DFT results

Task: estimate the RPBE ΔSCF on r2SCAN+rVV10 geometries result for a surface Ti atom (bonded to 5 N, and to F of the adsorbate; 0.1 Å below the adsorbate-free surface's top heavy atom; one of 2 alike) beside intact adsorbed BF3 on clean (100) surface of TiN (coverage 0.86 × 10¹⁴ cm⁻²) (remark: its lab check passed, but had no case like this).
Answer: Ti 2p3/2 binding energy shift relative to the substrate peak 0.11 eV